DFT results

[DFT (r2SCAN)] Sr6Mg23Cd (space group Fm-3m), (111) surface: surface formation energy = 0.70 J/m^2
[DFT (r2SCAN)] TaIrAl (130) surface (space group No. 63): surface formation energy = 2.22 J/m^2
[DFT (r2SCAN)] NiS (space group Fm-3m), (110) surface, no spin: surface formation energy = 0.57 J/m^2
[DFT (PBEsol)] Ti₈NbGa₂SbH₃ (001) surface (space group No. 123): surface formation energy = 1.69 J/m^2